crystal	space group	theory	remark	magnetic moment [μ_B/atom]
Ra2Ba2O(O2)3	Pmma	r²SCANh	-	0.00
orthorhombic MgB2C2	Cmce	r²SCAN+rVV10	-	0.00
La4Sc4PSe10Br	P1	r2SCAN	-	0.00
monoclinic Ag11Be2Al11Te24	C2	HSEsol	-	0.00
orthorhombic LaAg2GaS4	I222	r2SCAN	-	0.00
hexagonal HoIrSn	P-62m	r2SCAN	4f moments left out	0.00
trigonal CsNb9C6Se6	P-31m	r2SCAN	-	0.00
Ti8Ir4PtAu3Zn2	Amm2	r2SCAN	the magnetic order is undecided	0.00
GaCr8Te16	R-3m	r²SCAN+rVV10	-	0.00
monoclinic Ba2PdH4	P2_1/c	r²SCAN+rVV10	-	0.00
Zr2Co2Ga3Al7	I4mm	r2SCAN	-	0.00
hexagonal Rb3GdMgHfO6	P-6c2	r²SCANh	the magnetic order is undecided	0.58